First-principles data

PBEsol+D3 gives SiTeS [C2] (remark: doubtful: the cell and its end members may not have kept one structure) a SiS2–SiTe2 mixing energy (Ibam endmembers as reference) of 32.67 meV atom⁻¹.